Calculated properties

Crystal & Space group & System & Theory & Remark & Calculated band gap [eV] \\
\hline
AlAsHgSeTe3 & #1 & - & HSEsol & - & 1.31 \\
monoclinic Nb$_2$Ti$_2$CN$_3$ & Pm, no. 6 & - & r2SCAN meta-GGA & - & 0.00 \\
GeSiO4 & I41md & +2% uniaxial strain along [110] & GW (G₀W₀@r2SCAN) & - & 6.03 \\
monoclinic Tl$_3$OCl & C2/m, no. 12 & - & HSE06 hybrid DFT & - & 0.75 \\
rhombohedral ordered Cd$_{0.6}$Zn$_{0.4}$Se$_{0.4}$Te$_{0.6}$ & R3m, no. 160 & - & DFT-LDA & doubtful: the gap is so narrow that the bands may be crossed or inverted & 0.09 \\
orthorhombic Cd$_2$PbZnSTe$_3$ & Amm2, no. 38 & - & HSE06 hybrid DFT & - & 0.77 \\
tetragonal ordered Hg$_{0.2}$Zn$_{0.8}$S & I$\bar{4}$, no. 82 & (001) biaxial strain, ε = +1.6% & r2SCAN meta-GGA & - & 1.79 \\
B2AsP & Cm & - & HSE06 hybrid DFT & - & 1.75 \\
TaW5 & Cmmm & - & HSE06 hybrid DFT & - & 0.00 \\
rhombohedral Ba$_2$AgCu & R3m, no. 160 & (11$\bar{2}$0) biaxial strain, ε = -1% & HISS & - & 0.00 \\
rhombohedral Y$_2$In$_2$GaN$_5$ & R$\bar{3}$m, no. 166 & (10$\bar{1}$0) biaxial strain, ε = -2.25% & r2SCANh & - & 2.51 \\
L21 TaNi$_2$Ga & - & - & DFT-LDA & - & 0.00 \\